First-principles data

a regular O atom near the interface of Al2O3 on cation-terminated In0.5Ga0.5As(001) (1.5 Å into the amorphous Al2O3 from interface 2, the lower cation-terminated (001) face of In0.5Ga0.5As against Al2O3, total charge +1, reaction: H in a bond of the channel → H on the interface's O) was studied in HISS + transition-state theory with a kT/h prefactor (remark: one path at one site in one model; the bonds that change differ from those named; the products have a lower arrangement; not checked against measurements), where its decadic logarithm of the ZPVE-corrected rate constant of the reverse reaction in s⁻¹ at 125 °C equals -9.4 and its decadic logarithm of the ZPVE-corrected rate constant of the reverse reaction in s⁻¹ at 400 °C equals 0.0.